Simulation summary

According to B2GP-PLYP-D3(BJ)//ωB97X-D3(BJ), F⁺ fragment ion production via e⁻ + AlHFCl → AlHCl + F⁺ + 2e⁻ in the gas phase (remark: not checked against measurements) has a thermochemical threshold energy at 0 K of 24.05 eV.

At the B2GP-PLYP-D3(BJ)//ωB97X-D3(BJ) level, the gas-phase ion-pair formation e⁻ + GaHMeCl → GaHCl⁺ + CH3⁻ + e⁻ (remark: not checked against measurements) shows a thermochemical threshold energy at 0 K of 10.70 eV.

At the ωB97M-V//ωB97X-D3(BJ) level, the formation of the IrCl⁺/NH2⁻ ion pair in electron collisions with free IrCl(NH2) molecules (remark: not checked against measurements; a ground state's spin is unsure) shows a thermochemical threshold energy at 0 K of 11.72 eV.

According to B2GP-PLYP-D3(BJ)//ωB97X-D3(BJ), the gas-phase dissociative ionization e⁻ + CoH2 → CoH⁺ + H + 2 e⁻ (remark: not checked against measurements) has a thermochemical threshold energy at 0 K of 10.35 eV.